compound	space group	case	theory	volume [Å³ per atom]
Cu1 Fe2 Pd4 Pt1	#65	at p = 8 GPa	MACE-MPA-0 (machine-learned potential)	13.9